DFT results

[RPBE on rescaled r2SCAN geometries] tantalum monophosphide in I41md, No. 109, freestanding 1.2-nm-diameter nanowire oriented along the [100] direction, 24-atom Ta12P12 repeat unit, competing spin configuration, largest moment 0.29 μB, sum of moments 0.01 μB (remark: not checked against measurements; functionals differ widely on its moments; another spin state competes): specific ballistic conductance Gb/A along the wire axis at room temperature = 0.342 ×10¹⁵ S/m²
[RPBE//r2SCAN+rVV10] Br/Ag(111) with 4.6 Br atoms nm⁻² adsorbed on the originally clean surface, reaction 1/2 Br2(g) → Br(surface), 0.86 nm² supercell (remark: r2SCAN+rVV10 missed its lab check): average reaction energy from zero to this coverage = -1.16 eV, incremental reaction energy, averaged from 3.5 per nm² up to this coverage = -1.15 eV
[r2SCAN on r2SCAN+rVV10 geometries] p(2×2) asymmetric-dimer reconstruction of clean Ge(100), N atom (bonded to 2 C and Zr) of intact adsorbed ZrCp(NMe2)3, surface concentration Γ = 0.78 nm⁻²: initial-state Bader charge of N (no core hole) = -1.28 e
[RPBE//rev-vdW-DF2] reaction MoO2(acac)2* → MoO2(CH3C(O)CC(CH3)O)(acac)* + H* on Mo(110) precovered with 4.6 H per nm², 1.75 nm² cell, acac: acetylacetonate (remark: an adsorbed state may be short-lived): activation energy from the adsorbed reactant = 0.79 eV
[r2SCAN+rVV10 with HSE06 band edges] cadmoselite (cadmium(II) selenide), Pt interstitial defect (Pt_{i}) (remark: a lower state may be missing; spin-orbit coupling matters here, and is left out; less sure for a partly filled d or f shell): (+/0) charge transition level above the VBM = 0.54 eV, donor ionization energy (+/0) = 1.04 eV
[r2SCAN on HSE06 geometries] quartz (silicon(IV) oxide) in P3221, No. 154, S–vacancy defect pair (S_{O}–V_{O}), defect charge +1, electron spin 1/2, point symmetry ~C1 (remark: this charge is never the stable one): summed spin population Σρ(O) = 0.21 electrons, summed spin population Σρ(S) = 0.10 electrons, summed spin population Σρ(Si) = 0.69 electrons
[r2SCAN+rVV10] isolated Mn adatom on strained Au(111) (in-plane εxx = εyy = −3%) (remark: the adatom is metastable, as it's lower once it enters or rearranges the surface): adatom–Au bond length (shortest) at the most stable site = 2.58 Å, vertical distance above the outermost atom of the clean surface, at the minimum-energy site = 1.98 Å, Bader charge at the preferred adsorption site = 0.87 e, unsigned Hirshfeld spin moment of the adatom in its ground-state adsorption site = 4.90 Bohr magnetons
[r2SCAN-D4//rev-vdW-DF2] gaseous AlC7H16N in the saturated vapor over solid Al2(C5H10N)2(Me)4 (C5H10N has SMILES [NH-]C1CCCC1), P41212 molecular crystal, primitive cell of 4 formula units (remark: the same calculation in rev-vdW-DF2 missed its lab check on differences between like compounds; melting and decomposition are ignored; this method overstates metal-organics' vapor pressures, on average over tenfold): mole fraction in the saturated vapor at a total pressure of 1 Torr = 1.1e-10
[PBEsol on r2SCAN geometries] rearranged form of amorphous HfO2 with F, then modified (O replaced by 2 F: 1.7 per nm²), recoil ejection of HfF from the surface, kick along the outward normal to the group HfF as a whole, which has 5 Hf-O and 2 Hf-F bonds to the surface and whose Hf lies 3.35 Å below the highest atom, 1.19 nm² cell at 0 K (remark: not checked against measurements; a learned potential made the glass): energy to remove a neutral HfF fragment to infinity without any relaxation = 19.95 eV
[r2SCAN+rVV10] bare bixbyite In2O3(111), band of the symmetric Mo-O stretch of O bonded to In and Mo (one mode per cell) at the reacting site after the step MoO2Cl2 → MoO2Cl* + Cl*, 1.8 nm² cell (remark: not checked against measurements; other bonds also changed, which the equation doesn't show; noisy force constants; the product may have lower forms): IR intensity per cell from the dynamic dipole normal to the surface = 100 km/mol
[RPBE ΔSCF on r2SCAN+rVV10 geometries] bare Co(0001), Si atom (bonded to 2 H, and to 3 Co of the surface; one of 2 alike) of intact adsorbed Si2H6, coverage 1.19 per nm² (remark: its lab check passed, but had no case like this; partly dissociated, with a bond stretched by over 18%; at best metastable, as a reacted form is lower): Si 2p3/2 BE (vs. EF, one-point calibration to experiment) = 99.87 eV
[r2SCAN+rVV10] hydroxyl-covered MgO(111) with a starting bridging OH coverage of 13.1 nm⁻², after HCl adsorption to 6.6 nm⁻², 0.92 nm² supercell (remark: a rebuilt layer, which a real surface needn't reach): mean Bader charge of added H bonded to 1 O = 0.61 e, mean H-O bond distance for added H coordinated to 1 O = 0.980 Å
[PBE0-D3(BJ)/SMD//B3LYP-D4 with no outer waters] aqueous conversion of [Hf(C3H4O3)(OH)4]²⁻ (distorted octahedral, singlet, ligand bound by 1 alcohol O and 1 carboxyl O) to [Hf(C3H5O3)(OH)5]²⁻ (octahedral, singlet, ligand bound by 1 carboxyl O, protonated at alcohol O), balanced by liquid water; ligand, in any protonation state: L-lactate (remark: not checked against measurements): change in standard Gibbs free energy at 25 °C = 31.2 kJ/mol
[RPBE] Al interface diffusion at the Mo(110) ∥ TiN(111) CSL interface (Ti termination), 14:13 lattice match, 0.8° rotation, strains of 0.2% and -2.7% in TiN (remark: the same calculation in r2SCAN missed its lab check; an idealized interface): Ea along [-111], with any defect formation energy included = 3.71 eV, Ea along [1-12], with any defect formation energy included = 3.71 eV
[GGA-PBEsol] individual C atom on the (100) surface of Al (remark: the same calculation in r2SCAN+rVV10 missed its lab check on barriers): hopping barrier along the easiest diffusion direction = 0.758 eV
[r2SCAN ΔSCF on HSE06 geometries] interface model of orthorhombic Hf0.5Zr0.5O2(100) on a-SiO2, Zr atom (bonded to 6 O at 2.09 to 2.29 Å; 2.1 Å from the defect's centre; 4.1 Å into the orthorhombic Hf0.5Zr0.5O2 from the interface) at an O vacancy (charge 0; 3.0 Å into the orthorhombic Hf0.5Zr0.5O2 from the interface) in a stack (remark: atoms' shifts narrowly missed their lab check; one small model of the interface; the alloy is an ordered stand-in): Zr 3d core-level binding-energy shift relative to the mean line inside the defect-free orthorhombic Hf0.5Zr0.5O2 = -0.55 eV